{"compound": "WTaY3La2O12", "space_group": "C2", "method": "r²SCAN", "E_form [eV per atom]": -3.47}
{"compound": "TiAlTe3Cl", "space_group": "Pm", "method": "r²SCAN+D4", "E_form [eV per atom]": -0.94}